Compound; Symmetry; System; Functional; Remark; Result
reaction RuO(tmm)* → Ru(tmm)* + O* on Ru(10-11); -; tmm: trimethylenemethane; harmonic transition-state theory on optB88-vdW//rev-vdW-DF2; the same calculation in rev-vdW-DF2 missed its lab check on barriers; "base-10 logarithm of the forward reaction rate constant in s⁻¹ at 200 °C 7.0; base-10 logarithm of the forward reaction rate constant in s⁻¹ at 300 °C 8.0; base-10 logarithm of the forward reaction rate constant in s⁻¹ at 400 °C 8.7; common logarithm of the rate constant of the back reaction in s⁻¹ per site, at 300 °C and unit coverages 6.9"
bimolecular surface step on Al/Ni-terminated NiAl(110) that takes Ni(tmeda)Cl2* + Al(CH3)2Cl* to Ni(tmeda)Cl* + Al(CH3)2Cl2*; -; tmeda: tetramethylethylenediamine; r2SCAN+rVV10//rev-vdW-DF2; this method puts whole depositions too far uphill; ΔE_rxn (species adsorbed separately) -0.49 eV
MgO; Fm-3m; Ce on Mg's site, charge +2, no free-carrier scattering; HSE06 (partly with r2SCAN force constants) + T-matrix and Boltzmann transport; "the same calculation in r2SCAN missed its lab check on dopants that give free carriers; the defect's scattering is probably a little low"; "concentration of defects at which the phonon thermal conductivity at room temperature falls by 10% 1.4e+19 cm⁻³; concentration of defects at which the phonon thermal conductivity at room temperature falls by 50% 2.1e+20 cm⁻³"
Si(SiH3)(OH)2-H(aq); -; unreacted, with the bond to be attacked shown as a dash; B3LYP-D4/C-PCM; -; Si–H(leaving group) distance 1.486 angstrom